{"formula": "perovskite BaZrS3 (001)", "sg": "Pnma", "case": "terminated by 2 S, with S beneath", "xc": "r2SCAN+rVV10", "S surface-atom displacement along the outward normal, referenced to the slab center [Å]": -0.11}
{"formula": "BaAgScSe2S (011)", "sg": "Cmcm", "case": "Ag-terminated, with SeS beneath", "xc": "r²SCAN", "Ag surface-atom displacement along the outward normal, referenced to the slab center [Å]": -0.11}
{"formula": "MnS2 (101)", "sg": "Pnnm", "case": "S-terminated, with Mn beneath", "xc": "r²SCAN", "S surface-atom displacement along the outward normal, referenced to the slab center [Å]": 0.04}
{"formula": "YbRh (100)", "sg": "Pm-3m", "case": "terminated by a half layer of Rh, with Yb beneath", "xc": "r²SCAN", "Rh surface-atom displacement along the outward normal, referenced to the slab center [Å]": -0.45}